GGA-PBEsol predicts that SnMgSiGeN4 [Cm] ((1+1) SL) has a m_e* of 0.58 m₀.
GGA-PBEsol gives Ca4AsPO [I4mm] ((3+3) SL) a m_e* of 0.28 m₀.
GGA-PBEsol gives tetragonal BaO2 [I4/mmm] a m_e* of 0.56 m₀.
GGA-PBE gives hexagonal CdS a m_e* of 0.12 m₀. In the lab, it shows an electron mass of 0.2 m_e (300 K).
GGA-PBE gives NaLiTa2O6 [R3] (remark: doubtful) a m_e* of 0.91 m₀.
r2SCAN+D3(BJ) gives Zn2TeSe [P3m1] a m_e* of 0.13 m₀.
GGA-PBEsol predicts that Al2SbAs [P-4m2] (1 + 1 superlattice) has a m_e* of 0.11 m₀.
GGA-PBE predicts that KLiNb2O6 [R3] has a m_e* of 0.97 m₀.
GGA-PBEsol gives matlockite-type BaFI a m_e* of 0.46 m₀.
GGA-PBEsol predicts that Na2TaNbO6 [Pmm2] ((2+2) SL) has a m_e* of 0.46 m₀.
GGA-PBE predicts that CdZnSeTe [P3m1] has a m_e* of 0.08 m₀.
PBE+D3(BJ) gives Zn2PI [P3m1] a m_e* of 0.18 m₀.
GGA-PBEsol gives Al2B2N2AsP [P3m1] (1 + 1 superlattice) a m_e* of 0.27 m₀.
WC predicts that Al2PAs [R3m] has a m_e* of 0.31 m₀.
GGA-PBEsol gives KLaHfSnO6 [P4mm] ((1+1) SL) a m_e* of 0.37 m₀.
GGA-PBE predicts that CsSnClIBr [Pmmm] ((1+1) SL) has a m_e* of 0.71 m₀.
mBJ predicts that Al2LaSbO6 [P4/mmm] ((1+1) SL) (remark: doubtful) has a m_e* of 0.77 m₀.
GGA-PBE gives Mg3P2 [Pn-3m] a m_e* of 0.30 m₀.
r²SCAN gives cubic BaTiO3 a m_e* of 0.64 m₀. When BaTiO3 (P4mm) is measured, the electron mass is 6.5 m_e.
GGA-PBE gives MgCdZn2S3Te [Pmm2] ((1+1) SL) a m_e* of 0.14 m₀.
DFT-LDA predicts that Sc2TaNbO8 [P2] ((1+1) SL) has a m_e* of 1.89 m₀.
BLYP gives Cs2Ca2Br3Cl3 [P-3m1] (2 + 2 superlattice) a m_e* of 0.62 m₀.
r2SCAN+D4 gives InZnSiN3 [Cc] a m_e* of 0.25 m₀.
GGA-PBEsol gives Zn2SeS [Pmn21] a m_e* of 0.13 m₀.
GLLB-SC predicts that CdMgZn2Se2S2 [Cmm2] ((1+1) SL) has a m_e* of 0.18 m₀.
GGA-PBE predicts that InAl2N3 [Imm2] has a m_e* of 0.22 m₀.
optB88-vdW predicts that 2H-CuScO2 [P63/mmc] has a m_e* of 1.02 m₀.
GGA-PBE predicts that Ga3PAs2 [I-4m2] has a m_e* of 0.04 m₀.
GGA-PBEsol gives MgCdHgTe3 [Imm2] a m_e* of 0.06 m₀.
GGA-PBEsol predicts that GeSiO4 [Pmn21] has a m_e* of 0.39 m₀.
GGA-PBEsol gives BiScO3 [R3c] a m_e* of 0.73 m₀.
GGA-PBEsol predicts that SrSeS [Cmmm] ((1+1) SL) has a m_e* of 0.67 m₀.